{"formula": "vacuum-separated Hf0.5Zr0.5O2 (100) slab containing 6 cation planes and constructed from the antipolar orthorhombic structure (space group Pbca)", "case": "indexed on a 10.0 × 5.2 × 5.1 Å cell, Hf and Zr in alternate planes, with 2 NH3 taken up on each face per 27 Å² cell", "xc": "r2SCAN on r2SCAN+rVV10 geometries", "remark": "not checked against measurements; sensitive to the arrangement of H", "size of the vacuum-level shift from one face to the other [eV]": 0.00}
{"formula": "freestanding ZrO2 membrane with (010) faces and 6 cation layers, derived from the centrosymmetric Pbcn polymorph", "case": "indexed on a 5.0 × 5.6 × 5.2 Å cell, with 2 H2O taken up on each face per 26 Å² cell", "xc": "r2SCAN+rVV10", "remark": "not checked against measurements; the Pbcn crystal isn't quite a minimum; it may have no barrier to the lower form; sensitive to the arrangement of H; only metastable", "size of the vacuum-level shift from one face to the other [eV]": 0.00}